Q: What does MGGAC give for Sc<sub>5</sub>AsSe<sub>4</sub> (space group Immm)?
A: The DOS within ~0.2 eV of E<sub>F</sub> is 0.486 states/eV per atom.

Q: What does PET-OMAD-S (machine-learned potential) give for a (001)-oriented anticotunnite Li<sub>2</sub>O surface (11.7 Å film)?
A: The surface energy γ is 0.6 J m-2.